## hexagonal MoTaSe4 in #187, +2.4% [1-100] uniaxial strain
PBE+D3(BJ) results
cell volume per atom: 20.8 Å3/atom

## rhombohedral ordered Mg0.2Zn0.8O in #160, under 5 GPa pressure
r2SCAN results
hole eff. mass (directional harmonic avg.): 0.728 m_e

## rhombohedral ordered Mg0.6Zn0.4O in #166
rigid-ion Morse (force field) results
remark: without LO-TO splitting
highest optical phonon frequency at Γ: 713 cm⁻¹

## orthorhombic CuNi in #59
MEAM (force field) results
cell volume per atom: 11.4 Å3/atom

## orthorhombic ordered Ta0.5Nb0.5P in #44
PBE results
remark: doubtful
Voigt–Reuss–Hill shear modulus: 109.8 GPa
E_VRH: 277.6 GPa
isotropic Poisson ratio (VRH): 0.265
polycrystalline P-wave velocity: 6.261 km/s
polycrystalline transverse sound velocity: 3.541 km/s
Debye temperature from elastic constants: 466.0 K

## TaNb2W4Al in P4/mmm, +2.4% biaxial strain in the (110) plane
PET-MAD-S 1.6 (machine-learned potential) results
cell volume per atom: 16.9 Å3/atom

## hexagonal ZrHf5N6 in #187, under 8 GPa pressure
r2SCAN results
cell volume per atom: 11.3 Å3/atom

## orthorhombic ordered Sn0.5Si0.5O2 in #51
PBE results
cell volume per atom: 22.6 Å3/atom

## ZnSnO3 in R3c, +1% biaxial strain in the (0001) plane
PBE+D3(BJ) results
cell volume per atom: 11.7 Å3/atom

## cubic ordered Hf0.25Zr0.75S2 in #215
AM05 results
m_e*: 0.38 m_e

## monoclinic NaP2SbSe6 in #5
MACE-MPA-0+D3(BJ) (machine-learned potential) results
ΔH_f: -0.35 eV/atom

## MnCdCl4, free-standing 2D crystal
r2SCAN results
electron affinity χ: 3.71 eV